Calculated properties

HSE06 run on PtPd (P-6m2) (remark: doubtful: it includes the strain energy of another functional's geometry) finished: energy relative to the CuPt type structure = 55.05 meV/atom